Formula	Space group	Theory	Result
Mg-Zn-Ga compound Mg<sub>2</sub>Zn<sub>3</sub>Ga<sub>8</sub>	C2/m, #12	r²SCAN	Zn 3d electron count per atom (filled states) 9.9; normalized first moment of the occupied Zn 3d projected density of states about E<sub>F</sub> -7.91 eV; Ga 4s electron count per atom (filled states) 1.2; normalized first moment of the occupied Ga 4s projected density of states about E<sub>F</sub> -6.55 eV; Ga 4p electron count per atom (filled states) 2.5; normalized first moment of the occupied Ga 4p projected density of states about E<sub>F</sub> -3.66 eV
Ti-V-Pt compound TiV<sub>2</sub>Pt<sub>9</sub>	P4/mmm, #123	r²SCAN	Ti 3d electron count per atom (filled states) 2.7; normalized first moment of the occupied Ti 3d projected density of states about E<sub>F</sub> -3.22 eV; V 3d electron count per atom (filled states) 3.7; normalized first moment of the occupied V 3d projected density of states about E<sub>F</sub> -2.14 eV; Pt 5d electron count per atom (filled states) 8.9; normalized first moment of the occupied Pt 5d projected density of states about E<sub>F</sub> -3.88 eV